Calculated properties

SF4 on the 2×1 reconstructed Si(100) surface terminated by one Cl per dimer atom, 0.85 intact molecules per nm² by r2SCAN+rVV10 (remark: at best metastable, as a reacted form is lower in r2SCAN+rVV10) => net Bader charge on the adsorbate -0.02 e, vacuum level shift on adsorption 0.21 eV
CO2/Pt(111), clean surface, 0.94 intact molecules per nm² by r2SCAN+rVV10 => net Bader charge on the adsorbate -0.02 e, work function change on adsorption -0.11 eV
cyclo[C(CH2CH3)(SiH2)CHCHCHCH]* on Ni-terminated δ-Ni2Si(100) (b < a < c setting) by rev-vdW-DF2 => net Bader charge on the adsorbate -0.17 e, work function change on adsorption (one adsorbate per 1.05 nm²) -0.88 eV, highest harmonic wavenumber of the adsorbate 3048 cm-1
Al(CH3CH(CH2)CH3)Br bound to the mixed Al–Sc termination of Al3Sc(111) by rev-vdW-DF2 => net Bader charge on the adsorbate -0.40 e, work function change on adsorption (one adsorbate per 1.16 nm²) -0.22 eV, highest harmonic wavenumber of the adsorbate 3008 cm-1
CH3C(CH)O(ads) on CoSi2(111) with Si termination by rev-vdW-DF2 => net Bader charge on the adsorbate -1.18 e, work function change on adsorption (one adsorbate per 1.12 nm²) -0.74 eV, highest harmonic wavenumber of the adsorbate 3057 cm-1
aniline adsorbed on bare MgO(100), 0.71 intact molecules per nm² by r2SCAN+rVV10 => net Bader charge on the adsorbate -0.04 e, vacuum level shift on adsorption -0.36 eV
SiH3 adsorbed on N(CH3)2-precovered Mo(110) with 4.5 N(CH3)2 per nm², A = 1.12 nm² by rev-vdW-DF2 (remark: the layer rearranges into a higher form than its reference, and a lower one may exist) => net Bader charge on the adsorbate -0.57 e, work function change on adsorption 0.10 eV, highest harmonic wavenumber of the adsorbate 2043 cm-1
atomic O adsorbed on Ir(111) precovered with 3.9 C per nm², 1.03 nm² cell by rev-vdW-DF2 (remark: the search may have missed a lower arrangement of the layer) => net Bader charge on the adsorbate -0.74 e, work function change on adsorption 0.08 eV, highest harmonic wavenumber of the adsorbate 511 cm-1
ZnCl2 precursor or reactant on an unpassivated β-Ga2O3(010) surface, 0.73 intact molecules per nm² by r2SCAN+rVV10 (remark: the surface is metastable, as it has a lower form; at best metastable, as a reacted form is lower in r2SCAN+rVV10) => net Bader charge on the adsorbate 0.07 e, vacuum level shift on adsorption -0.01 eV
Ru(CO)4 on Ru(0001) with 3.9 preadsorbed H atoms per nm², A = 1.02 nm² by rev-vdW-DF2 (remark: a ligand is bound by another atom than usual; an adsorbed state may be short-lived; the search may have missed a lower arrangement of the layer) => net Bader charge on the adsorbate -1.27 e, work function change on adsorption 0.56 eV, highest harmonic wavenumber of the adsorbate 2009 cm-1
Cl adatom on clean InP(110), 0.68 adsorbates per nm² by r2SCAN+rVV10 => net Bader charge on the adsorbate -0.64 e, vacuum level shift on adsorption 0.36 eV, magnitude of the adsorbate's Hirshfeld spin moment 0.00 μB
CNH adsorbed on Ni/Si-terminated NiSi(010) (axes b < a < c) by rev-vdW-DF2 => net Bader charge on the adsorbate -1.43 e, work function change on adsorption (one adsorbate per 1.16 nm²) -0.01 eV, highest harmonic wavenumber of the adsorbate 3226 cm-1
CoCp(CO)2 adsorbed on bare RuAl(110), 1.00 intact molecules per nm² by r2SCAN+rVV10 => net Bader charge on the adsorbate -1.54 e, work function change on adsorption -0.58 eV
NbCp adsorbed on Si-terminated NbSi2(10-12) by rev-vdW-DF2 => net Bader charge on the adsorbate 0.70 e, work function change on adsorption (one adsorbate per 1.53 nm²) -0.60 eV, highest harmonic wavenumber of the adsorbate 3158 cm-1
H adatom on the Rh(111) surface with an initial O areal density of 11.9 nm⁻², A = 1.01 nm² by rev-vdW-DF2 => net Bader charge on the adsorbate -0.08 e, work function change on adsorption -0.09 eV, highest harmonic wavenumber of the adsorbate 1211 cm-1
HCl on Ge(111) whose top Ge atoms each carry one Cl, 0.80 intact molecules per nm² by r2SCAN+rVV10 => net Bader charge on the adsorbate -0.01 e, vacuum level shift on adsorption 0.32 eV
cyclo-C(CC)CCHCHCH adsorption structure on NiAl(110) with Al/Ni surface termination by rev-vdW-DF2 => net Bader charge on the adsorbate -2.21 e, work function change on adsorption (one adsorbate per 0.94 nm²) -0.32 eV, highest harmonic wavenumber of the adsorbate 3134 cm-1
H adatom on clean TaC(100), 0.78 adsorbates per nm² by r2SCAN+rVV10 => net Bader charge on the adsorbate -0.48 e, work function change on adsorption 0.30 eV, magnitude of the adsorbate's Hirshfeld spin moment 0.00 μB
SiH2 on the Si/Ti-terminated C54 TiSi2(131) surface (a < b < c setting) by rev-vdW-DF2 => net Bader charge on the adsorbate -0.36 e, work function change on adsorption (one adsorbate per 1.11 nm²) 0.10 eV, highest harmonic wavenumber of the adsorbate 2080 cm-1
C2H6/a-SiO2 with 4.1 surface Si-CH3 groups per nm², 0.69 intact molecules per nm² by r2SCAN+rVV10 (remark: one small patch, and a learned potential made the glass) => net Bader charge on the adsorbate 0.00 e, vacuum level shift on adsorption 0.03 eV
pyridine adsorbed on hydroxylated wurtzite ZnO(0001), with 5.6 bridging OH per nm², 0.92 intact molecules per nm² by r2SCAN+rVV10 (remark: the slab has an unscreened polarization field; a bond of the surface opens) => net Bader charge on the adsorbate 0.05 e, vacuum level shift on adsorption -0.18 eV
SiHC(CH3)(NCH3)2 adsorbed on Co(0001) by rev-vdW-DF2 (remark: some starts fell apart, so it may be short-lived) => net Bader charge on the adsorbate -0.63 e, work function change on adsorption (one adsorbate per 0.85 nm²) -1.38 eV, highest harmonic wavenumber of the adsorbate 3012 cm-1
cyclo[C(CH2CH3)(SiH)CHCHCHCH] adsorbed on RuSi(110) (CsCl structure) with mixed Ru/Si termination by rev-vdW-DF2 => net Bader charge on the adsorbate 0.02 e, work function change on adsorption (one adsorbate per 0.97 nm²) -0.93 eV, highest harmonic wavenumber of the adsorbate 3099 cm-1
HBr on unpassivated GaAs(110), 0.74 intact molecules per nm² by r2SCAN+rVV10 (remark: at best metastable, as a reacted form is lower in r2SCAN+rVV10) => net Bader charge on the adsorbate 0.03 e, vacuum level shift on adsorption -0.32 eV